Calculated properties

## amorphous ternary oxide containing gallium and zinc in a mole ratio of 5 to 1, Ga atom (bonded to 4 O; 3.88 Å from the defect) at interstitial H (charge +1; as a hydroxyl; nearest metals Ga at 2.3 Å, Zn at 2.4 Å, Zn at 2.8 Å, Ga at 3.0 Å and Ga at 3.3 Å)
DFT (r2SCAN) results
remark: not checked against measurements; a learned potential made the glass; without the cell's charged background, about 0.2 eV higher per unit of positive charge; with the core hole its sign may differ
initial-state Ga 1s binding energy relative to the average for gallium in the defect-free film: -0.23 eV
initial-state gallium 1s core-electron binding energy minus that of the same atom without the defect: 0.11 eV

## amorphous ternary oxide containing indium and gallium in a mole ratio of 2 to 1, Ga atom (bonded to 5 O; 3.71 Å from the defect) at interstitial H (charge -1; as H on metal; nearest metals In at 1.8 Å, In at 1.9 Å, In at 2.9 Å, In at 3.0 Å and Ga at 3.7 Å)
DFT (r2SCAN) results
remark: not checked against measurements; a learned potential made the glass; usually not the lowest form at this charge; without the cell's charged background, about 0.2 eV higher per unit of positive charge; with the core hole its sign may differ
initial-state Ga 1s binding energy relative to the average for gallium in the defect-free film: -0.60 eV
initial-state gallium 1s core-electron binding energy minus that of the same atom without the defect: -0.48 eV